Calculated properties

When AlInAg₂O₄ in P3̄m1, no. 164 (in the Ag₂InGaO₄ lattice) is calculated with DFT (r2SCAN), the calculated Eg^dir is 1.923 eV.
We ran r²SCAN+rVV10 on W₂CaSrO₈ in I4̄, no. 82 and found that its calculated Eg^dir is 4.739 eV.
When TiNBr in R3̄m, no. 166 (in the ZrNBr lattice) is calculated with GW (G0W0 from r²SCAN), the calculated Eg^dir is 2.268 eV.
We ran DFT-LDA on Si2ClF5 in I4mm (remark: doubtful: it relaxed to a cell whose proportions differ from the given one's by over 8%) and found that its calculated Eg^dir is 3.762 eV.